Computed values

- lanthanum nickel antimonide LaNiSb₂ (space group I4/mmm, tetragonal): r2SCAN meta-GGA interband ε2 (0.5 eV) 60, interband ε2 (0.75 eV) 41, interband ε2 (1 eV) 25, interband ε2 (1.25 eV) 17, interband ε2 (1.5 eV) 15, interband ε2 (2 eV) 12
- GeTa₂Te₄ (space group P2₁/c, monoclinic): r²SCAN+rVV10 mean Bader charge (Ge) -0.24 e, mean Bader charge (Ta) 1.18 e, mean Bader charge (Te) -0.53 e
- strontium hafnium oxide SrHfO₃ (space group Cmcm, orthorhombic): r²SCAN shifted to the HSE06 gap refractive index at 589 nm (along a) 1.98, refractive index at 589 nm (along b) 2.00, refractive index at 589 nm (along c) 1.99
- Y₃Ni₇Zn₂ intermetallic (space group R3̄m, rhombohedral): r2SCAN meta-GGA colour CIELAB (L*) 82, colour CIELAB (a*) 1, colour CIELAB (b*) 6, colour CIELAB (C*) 6
- Ca₂IrGa₃ intermetallic (space group P6₃/mmc, hexagonal): r2SCAN meta-GGA shear modulus 57.7 GPa, Young's modulus 141 GPa, Poisson ratio 0.22, density 7.07 g/cm³, hydrostatic bulk modulus 82.5 GPa, universal anisotropy index 0.21
- Sc₁₂Co₆Rh intermetallic (space group Im3̄, cubic): r2SCAN meta-GGA nearest neighbours (Co–Co) 2.14 Å, nearest neighbours (Sc–Co) 2.48 Å, nearest neighbours (Sc–Rh) 3.10 Å
- YTi2Ga4 (space group I4/mmm): r2SCAN meta-GGA bulk modulus 102 GPa
- thallium erbium telluride TlErTe₂ (space group R3̄m, rhombohedral): r²SCAN+rVV10 electrons per atom (filled shells, Tl 6s) 1.9, band centre from the valence band top (filled shells, Tl 6s) -5.54 eV, electrons per atom (filled shells, Tl 6p) 1.0, electrons per atom (filled shells, Er 5d) 1.9, electrons per atom (filled shells, Te 5s) 1.7, band centre from the valence band top (filled shells, Te 5s) -11.39 eV
- NiTiO3 (space group P1): r²SCAN+U shifted to the HSE06 gap onset of direct absorption at 1 per μm 3.80 eV, computed onset above band gap 0.15 eV, onset of direct absorption at 10 per μm 4.28 eV, direct absorption at 589 nm 0.00 per μm, efficiency of an ideal solar cell 0.5 μm thick by direct absorption 0.3 %
- Tutton salt Cs₂Cr(SO₄)₂·6H₂O: r²SCAN+U electron density of states mass 18 m_e, effective density of conduction states at 300 K 2e+21 per cm³, distance to the next conduction band of its spin 0.00 eV, distance to the conduction bottom of the other spin 0.37 eV, hole density of states mass 16 m_e, effective density of valence states at 300 K 1.6e+21 per cm³
- HfZrMnCo intermetallic (space group F4̄3m, cubic): r2SCAN meta-GGA volume 15.8 Å³ per atom
- lanthanum beryllium phosphide LaBe₃P₃ (space group Pnma, orthorhombic): r2SCAN meta-GGA sunlight absorbed by an opaque piece 64 %, daylight through a 10 nm film 44 %, width of hyperbolic range 0.00 eV, mean interband ε2 from 800 to 2500 nm 2.4